r²SCAN+rVV10 gives pentakis(dimethylamido)tantalum adsorbed on a full inhibitor layer of acetic acid (bound by AcOH + OH* → C2H3O2* + H2O; 0.7 per nm²) on SiOCH model surface of methylated a-SiO₂ (2.8 Si-CH₃/nm², 1.4 OH/nm²) (surface cell area 1.45 nm²) (remark: one patch of a glass that a learned potential made; the slab may have a lower form) a d_min(H_mol–H_surf) of 2.17 Å, a vertical position of the precursor's Ta atom relative to the topmost non-hydrogen atom of the unperturbed layer, positive above of 1.5 Å and a net QTAIM (Bader) charge of the adsorbed species of 0.01 e.